First-principles data

m-zirconium dioxide, hydrogen interstitial neighboring zirconium-site niobium, net charge 0 e / r2SCAN / net Bader charge of one oxygen atom located 1.9 Å from the center of the defect, for the lower-valued of 2 kinds of site there: -1.31 e / q_Bader(O) for one atom 1.9 Å from the defect center (higher of 2 distinct values at this distance): -1.24 e / O Bader charge (one atom, 2.0 Å from the defect center): -1.24 e / O Bader charge (one atom, 2.1 Å from the defect center): -1.33 e / Zr Bader charge (one atom, 2.8 Å from the defect center): 2.66 e / O Bader charge (one atom, 2.8 Å from the defect center): -1.27 e
baddeleyite-type hafnia, hafnium-site yttrium neighboring hafnium-site tungsten, net charge +1 e / r2SCAN / q_Bader(O) for one atom 3.1 Å from the defect center (higher of 2 distinct values at this distance): -1.28 e / O Bader charge (one atom, 3.3 Å from the defect center): -1.26 e / Hf Bader charge (one atom, 3.4 Å from the defect center): 2.66 e / O Bader charge (one atom, 3.5 Å from the defect center): -1.36 e / O Bader charge (one atom, 3.7 Å from the defect center): -1.29 e / O Bader charge (one atom, 3.9 Å from the defect center): -1.36 e
hydroxylated hexagonal La2O3(0001) (10.0 OH/nm²), surface O atom (bonded to O and 3 La; 2.6 Å below the adsorbate-free surface's top heavy atom) beside reacted Cl2 (split into 2 × Cl (on La)), coverage = 0.83/nm2 / r²SCAN on r²SCAN+rVV10 geometries (remark: one of several forms of this termination; the surface is metastable, as it has a lower form; other products may be lower) / ground-state Bader charge of O: -0.73 e
fluorinated bixbyite Y2O3(111), with 3.1 bridging F per nm², O atom (in C5H7O2; bonded to C, and to 2 Y of the surface) of reacted acetylacetone (enol) (split into C5H7O2 (on Y) and H (on O)), coverage 0.52 per nm² / r²SCAN on r²SCAN+rVV10 geometries (remark: other products may be lower) / ground-state Bader charge of O: -1.29 e / Bader charge on core-ionised O, counting the hole's positive charge: -0.77 e / increase in the adsorbate's Bader electron population with the core hole (an overestimate of the charge transfer): 0.14
rock-salt magnesia, magnesium-site lead, net charge +2 e / r2SCAN / mean Bader charge on 6 O atoms at 2.1 Å from the defect centre: -1.48 e / mean Bader charge on 9 Mg atoms at 3.1 Å from the defect centre: 1.67 e
cubic Sc2O3 (Ia-3), Al on Sc's site next to a vacancy of O, charge +2, on the Sc site with 6 O at 2.08 to 2.16 Å, atom: O with 1 Al at 1.92 Å and 3 Sc at 2.07 to 2.27 Å, 1.9 Å from the defect / r2SCAN / ground-state Bader charge of O: -1.50 e / change in O Bader charge relative to the perfect crystal: -0.12 e
HfZrO4 (HZO) (No. 7), oxygen-site vacancy neighboring hafnium-site tungsten, -2 charge state, polar o-phase, Hf and Zr ordered on alternate (001) planes, O site with O–Zr = 2.04–2.16 Å (×2) and O–Hf = 2.13 Å (×1) / r2SCAN / O Bader charge (one atom, 3.7 Å from the defect center): -1.30 e / O Bader charge (one atom, 3.8 Å from the defect center): -1.29 e / O Bader charge (one atom, 4.0 Å from the defect center): -1.35 e / O Bader charge (one atom, 4.6 Å from the defect center): -1.33 e / Zr Bader charge (one atom, 4.9 Å from the defect center): 2.67 e
ZrSiO4 (I41/amd), vacancy of Si next to interstitial H, charge -3, atom: O with 2 Zr at 1.92 to 2.04 Å, 1.7 Å from the defect / r2SCAN / ground-state Bader charge of O: -1.19 e / change in O Bader charge relative to the perfect crystal: 0.29 e
α-aluminum oxide (No. 167), aluminum-site yttrium neighboring aluminum-site hafnium, charge +1, atom: O with 2 Al at 1.87 to 1.88 Å, 1 Hf at 2.09 Å and 1 Y at 2.36 Å, 2.1 Å from the defect / r2SCAN / ground-state Bader charge of O: -1.53 e / change in O Bader charge relative to the perfect crystal: 0.14 e
OH-terminated amorphous Ta2O5 (4.7 OH nm⁻²), surface O atom (bonded to Ta, and to Zr of the adsorbate; 0.4 Å below the adsorbate-free surface's top heavy atom) beside the adsorbed product of the step O-H* + ZrCp(NMe2)3 → O-Zr(C5H5)(NMe2)2* + HNMe2, coverage = 0.79/nm2 / r²SCAN on r²SCAN+rVV10 geometries (remark: one small patch, and a learned potential made the glass; the surface is metastable, as it has a lower form; the product may have lower forms) / ground-state Bader charge of O: -1.18 e / Bader charge on core-ionised O, counting the hole's positive charge: -0.72 e